Calculated properties

We ran DFT (r2SCAN) on migration of the W interstitial in tetragonal Ta4N3 [I4/mmm, No. 139] (vacancy-ordered rock-salt structure) (remark: not checked against measurements; the ideal crystal is unstable in this method) and found that its migration barrier within the (001) plane is 2.45 eV, its Em (3D) is 2.70 eV and its formation energy of the highest transition state for W migration, referenced to bulk W is 11.68 eV.
We ran r2SCAN on HSE06 geometries on a Se-on-O substitution (Se_O) in baddeleyite-type hafnium dioxide (charge +1, spin 1/2, on the O site with 3 Hf at a mean 2.08 Å, about C1 symmetry, nucleus: Hf with 6 O at 2.04 to 2.19 Å and 1 Se at 2.49 Å, 2.49 Å from the atom with the most spin) (remark: this charge is never the stable one) and found that its integrated spin magnetization in the atom's Voronoi volume is -0.005 electrons.
When MoBr4/(CH3)3CNH2 thermal ALD of Mo2N on Mo/N-terminated β-Mo2N(001) (doses: 10 Pa for 2 s then 100 Pa for 10 s, with 5 s purges) is calculated with a mean-field microkinetic model on rev-vdW-DF2 (worse than guessing on published processes) (remark: this model missed its lab check; the model lacks some of a nitride's states, so a lack of growth may be false; growth from the precursor alone may be false; by-products leave only because the model's crowding weakens their binding; unlimited, CVD-like growth from an endless supply of gas, off the film's composition, with solid MoBr2 favoured), the net Mo loading per cycle at T = 400 °C is 0.63 atoms/nm² and the net N loading per cycle at T = 400 °C is 0.00 atoms/nm².
We ran HSE06 on r2SCAN geometries on an O atom (bonded to 1 In and 2 Ga at 1.85 to 2.08 Å) in amorphous In-Ga-Zn oxide (In:Ga:Zn = 2:3:1) (defect-free, quenched sample 3) (remark: such values missed their lab check; a learned potential made the glass) and found that its ¹⁷O quadrupolar coupling constant C_Q is 4.84 MHz.
We ran DFT-PBEsol on the band of the rock of CH3 bonded to Si (mixed with the bend of OH bonded to two Al; 4 modes per cell) at the reacting site before the step O-H* + O-SiMe2(NMe2)* → (O)2SiMe2* + HNMe2 (earlier: SiMe2(NMe2)2 binds at O-H and loses NMe2 as HNMe2) on α-Al2O3(0001) (hydroxylated, bridging OH: 15.3 nm⁻²) (1.4 nm² cell) (remark: not checked against measurements) and found that its absolute IR intensity A per cell (E-field perpendicular to the surface) is 17 km/mol.
When the reaction Al(Me-amd)* → Al* + Me-amd* on Al-terminated Ni2Al3(10-11) (Me-amd: N,N'-dimethylacetamidinate) is calculated with harmonic transition-state theory on optB88-vdW//rev-vdW-DF2 (remark: the same calculation in rev-vdW-DF2 missed its lab check on barriers), the decadic logarithm of the forward rate coefficient in s⁻¹ at 200 °C is 6.7, the decadic logarithm of the forward rate coefficient in s⁻¹ at 300 °C is 7.9, the decadic logarithm of the forward rate coefficient in s⁻¹ at 400 °C is 8.7 and the 300 °C reverse rate constant per site at unit coverages, log10(k/s⁻¹) is 2.8.
We ran DFT (r2SCAN) on InAs [F-43m] (under a constant hydrostatic pressure of 4 GPa, in tension along [111], other stresses relaxed, stress and strain counted from the hydrostatic state) and found that its [1-10] lateral strain at a longitudinal tensile strain of 25% is -3.2 %.
We ran PW6B95-D3(BJ)//ωB97X-D3(BJ) on gaseous Ni(SiHCl2)(acac) (acac: acetylacetonate) (remark: a ground state's spin is unsure) and found that its S–T gap (E_triplet − E_singlet) is 7.6 kJ/mol.
When Li on Pd's site in Pd2Si [P-62m] (the lowest of the inequivalent sites) is calculated with DFT (r2SCAN), the q_Bader(Li) is 0.87 e, the atomic magnetic moment of lithium is 0 μ_B, the relaxation volume ΔV_rel is 0.5 Å3, the d_min(Li-Si) is 2.68 Å and the d_min(Li-Pd) is 2.75 Å.
We ran B3LYP-D4/C-PCM on the first transition state in the aqueous cleavage of the Si-O bond of Si(OH)3-OH by HF2⁻ (6 further explicit waters, etchant at 1 mol/L, associative path; at this point: Si-F forms) and found that its length of the Si–O bond to the leaving group is 1.665 Å, its magnitude of the imaginary frequency ν‡ is 173 cm-1, its length of the partially formed Si-F bond is 2.166 Å and its angle θ between the incipient bond and the bond to the leaving group (LG) is 81 °.
We ran HISS on chlorine interstitial (Cl_i) in amorphous In-Zn oxide with In:Zn = 1:2 (remark: a learned potential made the glass; not checked against measurements; a lower hop is often missed; one hop doesn't show how mobile it is; the sites that gave a value needn't be typical) and found that its site-to-site standard deviation of the lowest single-hop migration barrier of Cl in charge state -1 is 0.26 eV.
When an O atom (bonded to 1 In and 3 Zn; 2.81 Å from the defect) at an O vacancy holding two H (charge +2; as one H on metal and a hydroxyl; the missing O was bonded to 1 In and 2 Zn; nearest metals Zn at 1.7 Å, In at 2.1 Å, Zn at 2.5 Å, In at 3.4 Å and In at 3.5 Å) in amorphous oxide of In and Zn in the atomic ratio 2:1 is calculated with LAK on r2SCAN geometries (remark: such values missed their lab check; a learned potential made the glass), the ¹⁷O quadrupolar coupling constant C_Q is 3.43 MHz.